First-principles data

LaAu2ZnGe in I-4m2 | HSE06 | calculated band gap: 0.00 eV
CoPtF6 in R-3, -1.6% biaxial strain parallel to (10-10) | r2SCAN+rVV10 | magnetic moment: 0.38 μB/atom
CsKSeF6 in P312 | PBEsol | volume: 22.4 Å³/atom
NiAgIn4 in P4/mmm, at a pressure of 3 GPa | PBEsol | density of states within about 0.2 eV of the Fermi level: 0.356 states/eV per atom
K2MoOBr5 in I4mm | PBEsol | hole mass (harmonic mean over directions): 1.806 m_e | largest spin moment on one atom: 0.440 μB
Cu3SeF2 in Immm | r2SCAN (remark: without LO-TO splitting) | highest zone-center phonon: 307 cm-1
Pd3Cu2 in R-3m, at a pressure of 8 GPa | HSE06 | calculated band gap: 0.00 eV
BaAuIn3 in I4mm | r2SCAN | volume: 27.9 Å³/atom
chalcopyrite ZnSnN2 | PET-OMat-S (machine-learned potential) | volume: 13.9 Å³/atom
Cd2OS in Pnma | SOGGA (remark: doubtful: it relaxed to a cell whose proportions differ from the given one's by over 8%) | volume: 18.1 Å³/atom
SrSnWO6 in P312 | MACE-MPA-0 (machine-learned potential) | volume: 15.2 Å³/atom
IrSi2 in Cmce | r2SCAN | volume: 14.7 Å³/atom
VCuAl2 in P4/mmm | HSE06 | elastic Debye temperature: 584.5 K
Ga4NP2As in Pmm2 | HSE06 (remark: doubtful) | calculated band gap: 0.20 eV
SrPb2Se3 in P-3m1 | HSE06 | calculated smallest direct gap: 1.567 eV
AgGa2AsS2 in I-4m2, at 1 GPa | LDA (remark: doubtful: the gap is so narrow that the bands may be crossed or inverted) | calculated band gap: 0.10 eV